- amorphous SiO2 with 4.1 OH per nm², N atom (bonded to 3 C; one of 2 alike) of intact adsorbed 1,3-dimethylimidazol-2-ylidene, coverage 0.69 per nm²: PBEsol ΔSCF on r2SCAN+rVV10 geometries (remark: not checked against measurements; one small patch, and a learned potential made the glass; the surface is metastable, as it has a lower form; at best metastable, as a reacted form is lower) core-level N 1s binding-energy shift (relative to N bonded to 3 C in gaseous IMe) 1.31 eV
- (0001) surface of β-Si3N4 with NH2 and NH coverages of 6.0 and 6.0 nm⁻², N atom (in C9H17N2Zr; bonded to 2 C and Zr; accepting an H bond from N; one of 2 alike) of the adsorbed product of the step N-H* + ZrCp(NMe2)3 → N-Zr(C5H5)(NMe2)2* + HNMe2, 0.67 nm⁻² coverage: r2SCAN ΔSCF on r2SCAN+rVV10 geometries (remark: not checked against measurements; the product may have lower forms) N 1s binding energy shift with respect to N bound to 2 C and one Zr in gas-phase CpZr(NMe2)3 -1.06 eV, initial-state part of the N 1s shift (relative to N bonded to 2 C and Zr in gaseous ZrCp(NMe2)3) -0.28 eV, final-state (screening) part of the N 1s shift (relative to N bonded to 2 C and Zr in gaseous ZrCp(NMe2)3) -0.78 eV